DFT results

HfMo2TiW2 [Imm2], +2% biaxial strain in the (001) plane, other dimensions held | AM05 | electronic DOS in a window of about ±0.2 eV centered on the Fermi energy: 0.501 states/eV per atom
Nb3Sn [Pm-3m], -1.5% biaxial strain in the (111) plane | GGA-PBEsol | electronic DOS in a window of about ±0.2 eV centered on the Fermi energy: 0.999 states/eV per atom | average Fermi velocity: 3.074 10⁵ m/s
CdHfIn2O6 [P-6m2] | GGA-PBEsol | electronic DOS in a window of about ±0.2 eV centered on the Fermi energy: 0.107 states/eV per atom
ZrCrN2 [P-3m1] | GGA-PBE (remark: not the ground state) | electronic DOS in a window of about ±0.2 eV centered on the Fermi energy: 0.338 states/eV per atom | average Fermi velocity: 3.247 10⁵ m/s | spin polarization P close to the Fermi level: 45.29 % | max. atomic spin moment ms: 2.182 Bohr magnetons
Cu2Li [P6/mmm] | r²SCAN | electronic DOS in a window of about ±0.2 eV centered on the Fermi energy: 0.266 states/eV per atom | average Fermi velocity: 10.39 10⁵ m/s
A15 PbV3 | WC | electronic DOS in a window of about ±0.2 eV centered on the Fermi energy: 1.528 states/eV per atom
FeNiO2 [P4/mmm], -2.25% biaxial strain in the (001) plane | GGA-PBE | electronic DOS in a window of about ±0.2 eV centered on the Fermi energy: 0.962 states/eV per atom | average Fermi velocity: 1.397 10⁵ m/s | spin polarization P close to the Fermi level: -87.18 % | max. atomic spin moment ms: 3.683 Bohr magnetons
AlAsCuI, atomically thin sheet | GGA-PBE | electronic DOS in a window of about ±0.2 eV centered on the Fermi energy: 0.534 states/eV per atom
MgOs2ScY4 [R-3m] | MS2 | electronic DOS in a window of about ±0.2 eV centered on the Fermi energy: 0.715 states/eV per atom
N5Ta4 [I4/m], +1% biaxial strain in the (110) plane | GGA-PBE | electronic DOS in a window of about ±0.2 eV centered on the Fermi energy: 0.171 states/eV per atom
MoN2Ta [P-3m1], +0.8% biaxial strain in the (10-10) plane | GGA-PBE | electronic DOS in a window of about ±0.2 eV centered on the Fermi energy: 0.413 states/eV per atom | average Fermi velocity: 5.934 10⁵ m/s | ΔE vs. the undeformed cell: 2.895 meV atom⁻¹ | average in-plane stress (tensile positive): 5.362 GPa
SnTe4W [P-6m2], +3% biaxial strain in the (0001) plane, other dimensions held | r2SCAN+rVV10 | electronic DOS in a window of about ±0.2 eV centered on the Fermi energy: 0.369 states/eV per atom